## an S vacancy near the interface of amorphous HfO2 on monolayer WS2, 1.5 Å into the monolayer WS2 from interface 1, at a site bonded to 3 W
HSE06+D3(BJ) results
remark: one site in one model; this method missed its lab check
energy separation from the monolayer WS$_{2}$ VBM up to the (0/-1) transition level: 1.53 eV
transition level below conduction band of monolayer WS2 (0/-1): 0.54 eV
trap energy E$_{T}$ − E$_{V}$ for the 0/-1 transition, with respect to the a-HfO$_{2}$ valence band: 2.78 eV
E$_{CBM}$(a-HfO$_{2}$) − ε(0/-1): 2.77 eV